Computed values

Q: What does rev-vdW-DF2 give for Hg substituting for Al (site 5 of 5) in Ni2Al9 (space group P21/c) (1 in 36) (remark: doubtful: it includes the strain energy of another functional's geometry)?
A: The substitution energy is 0.75 eV.

Q: What does r2SCAN give for CsRbCu$_2$F$_6$ (space group I422, No. 97)?
A: The atomic volume is 15.3 Å³/atom.

Task: estimate the r2SCAN+D3(BJ)-ATM result for substitutional Cs on the Ba site in rock-salt BaO (space group Fm$\bar{3}$m, No. 225) (1-in-27 replacement).
Answer: substitution energy 4.01 eV

Q: What does HISS give for the (100) face of FrNa$_2$AsS$_4$ (space group I$\bar{4}$2m, No. 121) (thickness t = 14.4 Å)?
A: The CBM depth below vacuum is 3.01 eV.

Task: estimate the TM result for gamma-CsPbI3 (space group Pnma).
Answer: calculated energy gap 2.62 eV

Q: What does PBEsol give for substitutional In on the Fe site in D019 Fe$_3$Sn (1-in-18 replacement)?
A: The substitution energy is 1.61 eV.

Task: estimate the r2SCAN result for substitutional Se on the O site in cubic BaFeO$_3$ (space group Pm$\bar{3}$m, No. 221) (doped with 8.33% selenium).
Answer: average bond length at the dopant site (2 nearest neighbors) 2.346 Å and relative variation of the volume per atom 15.04 %

Q: What does PET-MAD-S 1.6 (machine-learned potential) give for Pd$_3$CuIn$_2$ (space group P4/mmm, No. 123)?
A: The atomic volume is 16.1 Å³/atom.

Q: What does PBEsol give for neutral interstitial O in Hf$_6$NbC$_7$ (space group R$\bar{3}$m, No. 166) (supercell size: 42 atoms, reference: pure elements)?
A: The ΔE$_f$ is 1.05 eV.

Task: estimate the AM05 result for substitutional Zr on the Hf site in HfAg$_3$S$_4$ (space group P$\bar{4}$3m, No. 215) (1-in-4 replacement).
Answer: mean density of states in a window of roughly ±0.4 eV centred on E$_F$ 0.702 states/eV per atom

Q: What does PBEsol give for Ba4Sr2N3H3 (space group C2/m)?
A: The formation energy from the elements is -0.65 eV/atom.

Q: What does r2SCAN give for a neutral Al interstitial in Ga3Al4P7 (space group R3) (28-atom cell)?
A: The max. displacement of host atoms is 0.225 Å.

Task: estimate the HSE06 result for a neutral Sc antisite on the La site in LaScZn$_4$ (space group F$\bar{4}$3m, No. 216) (calculated in a cell of 24 atoms).
Answer: mean density of states in a window of roughly ±0.4 eV centred on E$_F$ 0.524 states/eV per atom

Q: What does LDA give for TiV$_2$Mn (space group Immm, No. 71)?
A: The mean density of states in a window of roughly ±0.4 eV centred on E$_F$ is 1.048 states/eV per atom.

Q: What does HSE06 give for substitutional As on the Te site (site 1 of 2) in Pb$_8$SSe$_3$Te$_4$ (space group R$\bar{3}$m, No. 166) (1-in-8 replacement)?
A: The calculated widest band gap in the vicinity of the Fermi level is 0.746 eV and the calculated energy gap between occupied and unoccupied states is 0.000 eV.

Q: What does PBEsol give for YSc$_3$Si$_6$Ge$_6$ (space group Cm, No. 8)?
A: The calculated energy gap is 0.00 eV.